Q: What does B2GP-PLYP-D3(BJ)//ωB97X-D3(BJ) give for the gas-phase dissociative electron attachment e⁻ + Ir(thd)(CO) → Ir(CO)⁻ + thd (thd: 2,2,6,6-tetramethyl-3,5-heptanedionato) (remark: not checked against measurements)?
A: The thermodynamic threshold energy at 0 K is 2.36 eV.

Task: estimate the B2GP-PLYP-D3(BJ)//ωB97X-D3(BJ) result for the gas-phase DEA reaction SeO2 + e⁻ → SeO + O⁻ (remark: not checked against measurements).
Answer: thermodynamic threshold energy at 0 K 2.71 eV

Task: estimate the B2GP-PLYP-D3(BJ)//ωB97X-D3(BJ) result for the gas-phase ion-pair formation e⁻ + Sn(NMe2)2 → Sn(NMe2)⁺ + NMe2⁻ + e⁻ (remark: not checked against measurements).
Answer: thermodynamic threshold energy at 0 K 8.35 eV

Q: What does CCSD(T)//ωB97X-D3(BJ) give for the gas-phase dissociative electron attachment e⁻ + TiCpMe2 → TiCpMe⁻ + CH3 (remark: not checked against measurements; a ground state's spin is unsure)?
A: The thermodynamic threshold energy at 0 K is 2.34 eV.

Task: estimate the PBE0-D3(BJ)//ωB97X-D3(BJ) result for the gas-phase dissociative electron attachment e⁻ + W(CO)5(NCMe) → W(CO)4(NCMe)⁻ + CO (NCMe: acetonitrile) (remark: not checked against measurements).
Answer: thermodynamic threshold energy at 0 K 0.57 eV

Task: estimate the PBE0-D3(BJ)//ωB97X-D3(BJ) result for dissociative electron attachment to gas-phase TaHF yielding TaF⁻ + H (remark: not checked against measurements; a ground state's spin is unsure).
Answer: thermodynamic threshold energy at 0 K 2.22 eV

Task: estimate the CCSD(T)//ωB97X-D3(BJ) result for the gas-phase dissociative ionization e⁻ + VO(OMe)2 → V(OMe)2 + O⁺ + 2 e⁻ (remark: not checked against measurements; a large triples correction).
Answer: thermodynamic threshold energy at 0 K 19.78 eV

Task: estimate the r2SCAN-D4//ωB97X-D3(BJ) result for the gas-phase dissociative ionization e⁻ + HfCp(NMe2)2 → HfCp(NMe2)⁺ (rearranged) + NMe2 + 2 e⁻ (remark: not checked against measurements).
Answer: thermodynamic threshold energy at 0 K 9.24 eV